Simulation summary

At the G₀W₀@r2SCAN + r2SCAN relaxation energies level, an iridium substitutional on boron (IrB) in zinc-blende BP (remark: spin-orbit coupling matters here, and is left out; less sure for a partly filled d or f shell; not converged with the cell's size; not checked against measurements) shows a transition level above valence band (+2/+1) of 0.30 eV and a transition level above valence band (+1/0) of 1.03 eV.